- the aqueous cleavage of the Sn-O bond of Sn(OH)-OSnOH (a cluster model of SnO) by HF, 3 further explicit waters, etchant at 1 mol/L, a path on which the metal first binds the new group: LC-ωPBE-D3(BJ)/SMD//B3LYP-D4 (remark: this method missed its lab check; includes the metal's uptake of water; the metal may hold too few waters; forms with a further bridge, which can be much lower, were left out) Gibbs energy of the reactant complex relative to the separated reactants (25 °C) -92.7 kJ/mol, Gibbs energy of the first transition state relative to the separated reactants (Sn-F forms, 25 °C) -78.5 kJ/mol, Gibbs energy of the intermediate relative to the separated reactants (with the bond whole and a new group other than water on the metal, 25 °C) -115.9 kJ/mol, Gibbs energy of the product complex relative to the separated reactants (25 °C) -86.6 kJ/mol
- Pca2_1 Hf₀.₅Zr₀.₅O₂(111) ferroelectric capacitor with Ir(111) electrodes under short-circuit boundary conditions, 6 cation planes thick, ordered alloy, fcc Ir strained to fit the film, abrupt single-domain model, polarization counted from cubic fluorite, polarized from bottom to top, with one O vacancy just above cation plane 4 from the bottom (by its place in the cubic fluorite), on a site that is threefold in the bulk, one per 45 Å², neutral cell: LDA on r2SCAN+rVV10 geometries (remark: not checked against measurements; includes a local reversal of the film's polarization; the defect may be spread over several sites; includes a change in the film far from the defect; includes a slide or shear of the stack) vacancy formation energy (relative to O2 at 0 K, uncorrected) 4.02 eV
- MoS2, recoiling S atom, 2H polytype, bonded to 3 Mo, 150-atom cell at 0 K, at r2SCAN+rVV10's lattice, kicked about 3° off [10-10], 65° from pointing at a bonded neighbour, on a line that passes 1.4 Å from the Mo atom 3.7 Å ahead, one trajectory after a recoil of 15.7 eV: r2SCAN molecular dynamics distance of the struck atom from its site (at 38.71 fs) 2.59 Å, distance of the struck atom from its site (at 61.2 fs) 3.25 Å, distance of the struck atom from its site (at 87.09 fs) 3.58 Å, distance of the struck atom from its site (at 134.46 fs) 3.44 Å, distance of the struck atom from its site (at 198.56 fs) 3.89 Å, distance of the struck atom from its site (at 299.13 fs) 3.73 Å
- monoclinic HfO₂ [P2₁/c], S(O)–Ti(Hf) complex, charge +1, spin 1/2, on the O site with 3 Hf at a mean 2.08 Å, about C1 symmetry, nucleus: O with 2 Hf at 2.06 to 2.09 Å, 1 Ti at 2.19 Å and 1 S at 2.27 Å, 2.27 Å from the atom with the most spin: HSE06 (remark: this charge is never the stable one) net p spin on the atom (in its PAW sphere) 0.270 electrons
- 4H-SiC (P63mc) with Ti on 6.25% of the C sites (3.0×10²¹ cm⁻³), periodic array of neutral dopants, site beside 4 Si (quasi-cubic), at the undoped r2SCAN lattice, site symmetry m, no spin-orbit coupling: HSE06 on r2SCAN geometries (remark: not checked against measurements; the structure may be peculiar to so small a cell) mean energy of the Ti d level in the conduction band (above the valence band edge) 4.42 eV, bottom of the Ti d level in the conduction band (above the valence band edge) 3.32 eV, top of the Ti d level in the conduction band (above the valence band edge) 6.26 eV, filling of the Ti d level in the conduction band 0.0 %, share on Ti of the Ti d level in the conduction band 40 %
- clean (100) facet of the cubic polymorph of TaN (distorted structure), C atom (bonded to 2 H, C and Ga; one of 2 alike) of intact adsorbed GaEt3, surface coverage 0.65 nm⁻²: RPBE ΔSCF on r2SCAN+rVV10 geometries (remark: not checked against measurements; the thin slab distorts; the surface is metastable, as it has a lower form; the slab is probably too thin, so it may be 0.4 eV off; the hole is probably overscreened in this small cell) core-level C 1s binding-energy shift (relative to C bonded to 2 H, C and Ga in gaseous GaEt3, after adding the adsorbate-free surface's work function) -1.51 eV
- Si self-diffusion along the Σ5 (310)[001] symmetric tilt grain boundary in diamond-cubic Si, q = 0: HSE06 (remark: not checked against measurements) activation energy including any defect formation (along [001]) 3.50 eV, activation energy including any defect formation (along [1-30]) 3.36 eV
- Al [Fm-3m], Arᵢ diffusion, ground state Ar on an Al site with the Al atom pushed out, 1 bar Ar, dilute limit, no compound formation: r2SCAN+rVV10 + harmonic transition-state theory on rescaled r2SCAN geometries and vibrations (remark: not checked against measurements; the small cell strains the interstitial, raising its energy; the small cell strains the saddle, raising its energy; reaching this path from the most stable site may cost more) log10 of the permeability in atoms/(m s) (100 °C) -105.3, log10 of the permeability in atoms/(m s) (400 °C) -51.1, log10 of the permeability in atoms/(m s) (800 °C) -25.9